Simulation summary

Formula, Space group, System, Functional, Result, experiment
AlSbO4, P3121, -, r2SCAN, formation energy from the elements -2.11 eV/atom, -
CSi5, I-4m2, -, PET-MAD-S 1.6 (machine-learned potential), lowest zone-center optical phonon frequency (negative if imaginary) 149.8 cm^-1, -
Hf2ZrNbN4, P2/m, -, SevenNet-0 (machine-learned potential), modulus of rigidity (Hill average) 87.40 GPa; polycrystalline Young's modulus (Hill) 237.7 GPa; Poisson's ratio from the Hill-averaged bulk and shear moduli 0.360; longitudinal sound velocity vl (polycrystalline) 6.146 km s⁻¹; transverse elastic wave velocity in the polycrystal 2.876 km s⁻¹; ΘD (elastic) 424.2 K, -
Y6ScAlN8, C2/m, -3% uniaxial strain along [001], PBEsol, cell parameter a 21.94 Å; unit-cell edge length b 3.373 Å; c lattice constant 5.641 Å; mass density 5.729 g/cm³; average nearest-neighbor distance 2.302 Å; smallest first-neighbour distance of aluminum 2.184 Å, -
CrNbN2, P4/mmm, +1.6% uniaxial strain along [001], PBEsol, cell parameter a 3.020 Å; c lattice constant 4.287 Å; mass density 7.344 g/cm³; average nearest-neighbor distance 2.135 Å; smallest first-neighbour distance of nitrogen 2.135 Å; largest N–ligand distance in the first coordination shell 2.143 Å, -
ordered Mg0.5Zn0.5O, P3m1, -, PW91, calculated band gap 1.83 eV, "Mg0.5Zn0.5O (alloy): band gap 4.5 eV (film, metastable solid solution)"
Nb2O2F3, C2/c, +2% biaxial strain in the (001) plane, PBE, strain-induced change in total energy 5.486 meV per atom; average in-plane stress (σxx + σyy)/2 (tensile > 0) 3.330 GPa, -
B2 CoAl, Pm-3m, -, PBEsol, mean atomic volume 11.2 Å3/atom, -
wurtzite InSb, P63mc, -, r2SCAN, lowest zone-center optical phonon frequency (negative if imaginary) 32.15 cm^-1, -
Hf2ZrSe6, Immm, -, PBEsol, mean atomic volume 22.4 Å3/atom, -
Sn2Ge3SiN8, Cm, +0.5% biaxial strain in the (001) plane, PBEsol, cell parameter a 10.35 Å; unit-cell edge length b 5.972 Å; c lattice constant 6.002 Å; mass density 6.513 g/cm³; average nearest-neighbor distance 1.952 Å; smallest first-neighbour distance of nitrogen 1.897 Å, -
Na5Cr2Ni4O12, P-1, -, PBE+U, mean atomic volume 10.8 Å3/atom, -